DFT results

Task: estimate the hybrid DFT (HSE06) result for Sn on Si's site next to interstitial O in α-quartz SiO2 (space group P3221) (charge +1, spin 1/2, about C1 symmetry).
Answer: N↑ − N↓ summed over all O atoms 1.00 electrons, N↑ − N↓ summed over all Si atoms 0.00 electrons and N↑ − N↓ summed over all Sn atoms 0.00 electrons